Calculated properties

| formula | system | functional | remark | q_IAO(C) in the ground state [e] |
|---|---|---|---|---|
| 4H-SiC/SiO2 heterostructure formed on the polar faces (model no. 4) | C atom (bonded to 3 Si at 1.78 to 1.79 Å; 0.0 Å from the defect's centre; 0.9 Å into the 4H-SiC from the interface at the C face (000-1) of 4H-SiC) at a C dangling bond (backed by three Si) (charge -1; 0.9 Å into the 4H-SiC from the interface at the C face (000-1) of 4H-SiC) in a stack | HSE | one small model of the interface | -1.20 |